We ran DFT (r2SCAN) on TiTa3S6 in P6322 and found that its formation energy is -1.41 eV/atom.

We ran DFT (r2SCAN) on cubic NaBa₁₂Ag₆ in Im3̄, no. 204 and found that its density is 4.33 g/cm³, its energy above competing phases is 4 meV/atom, its cohesive energy is 2.42 eV/atom and its states at Fermi level is 0.90 per eV per atom.

We ran DFT (r2SCAN) on tetragonal Hf₂MoSi₂ in P4/mbm, no. 127 and found that its net magnetic moment is 0.00 μB/atom.

When Sc8Mg4Hf4As15Te in P4mm is calculated with DFT (r2SCAN), the shear modulus is 59 GPa and the Young's modulus is 145 GPa.

We ran DFT (r2SCAN) on the (110) surface of MgGa2SiP4 in Pmn21 and found that its ionization energy is 5.49 eV.

When monoclinic GdBi₂₃TeSe₂₉S₆ in Cm, no. 8 is calculated with r2SCAN+rVV10, the shear modulus is 16 GPa and the Young's modulus is 41 GPa.

When hexagonal K₂Zn₃Sb₃ in P6₃/mcm, no. 193 is calculated with r2SCAN+rVV10, the formation energy is -0.23 eV/atom.

When orthorhombic CoNiAs in Amm2, no. 38 is calculated with DFT (r2SCAN), the shear modulus is 52 GPa and the Young's modulus is 141 GPa.